GGA-PBE run on tetragonal LaAgTa2O7 (I-4m2, #119), +1% uniaxial strain along [110] finished: average strain perpendicular to the loading direction = -0.355 %
GGA-PBEsol run on hexagonal Zr3Fe4Sb2 (P-62m, #189), +4.5% uniaxial strain along [11-20] finished: average strain perpendicular to the loading direction = -1.316 %
GGA-PBEsol run on hexagonal Sc2LuAlO6 (P-6m2, #187), +1.5% uniaxial strain along [0001] finished: average strain perpendicular to the loading direction = -0.361 %
r²SCAN run on Na3PaF8 (I4/mmm), +1.2% uniaxial strain along [001] finished: average strain perpendicular to the loading direction = -0.206 %
GGA-PBEsol run on CaMgGe2Si2 (R3m), -4.5% uniaxial strain along [1-100] finished: average strain perpendicular to the loading direction = 1.383 %
GGA-PBE run on hexagonal Mn6IrPd (P-6m2, #187), -0.8% uniaxial strain along [0001] finished: average strain perpendicular to the loading direction = 0.197 %
GGA-PBEsol run on rhombohedral CoNiGe4 (R-3m, #166), -0.5% uniaxial strain along [0001] finished: average strain perpendicular to the loading direction = 0.160 %
r²SCAN run on tetragonal ordered Hf0.25Ti0.25Zr0.5O2 (I-42m, #121), -1.5% uniaxial strain along [001] finished: average strain perpendicular to the loading direction = 0.260 %
r²SCAN run on SrTiO3 (P63/mmc), +2% uniaxial strain along [1-100] finished: average strain perpendicular to the loading direction = -0.570 %
GGA-PBEsol run on trigonal InGa3N3As (P3m1, #156), +1.2% uniaxial strain along [0001] finished: average strain perpendicular to the loading direction = -0.352 %
GGA-PBEsol run on tetragonal NaZnP (P4/nmm, #129), -1.5% uniaxial strain along [001] finished: average strain perpendicular to the loading direction = 0.289 %
GGA-PBE run on hexagonal LiMg2 (P6_3/mmc, #194), -1% uniaxial strain along [0001] finished: average strain perpendicular to the loading direction = 0.122 %
GGA-PBE run on rhombohedral ScBiAl2O6 (R3, #146), +0.8% uniaxial strain along [0001] finished: average strain perpendicular to the loading direction = -0.117 %
r²SCAN run on Ta2Al3C4 (P63/mmc), +2% uniaxial strain along [1-100] finished: average strain perpendicular to the loading direction = -0.506 %
GGA-PBEsol run on tetragonal Mo3P (I-42m, #121), -1.5% uniaxial strain along [001] finished: average strain perpendicular to the loading direction = 0.478 %
GGA-PBEsol run on rhombohedral Ag2Cu2Al (R3m, #160), +2.4% uniaxial strain along [0001] (remark: doubtful) finished: average strain perpendicular to the loading direction = -0.679 %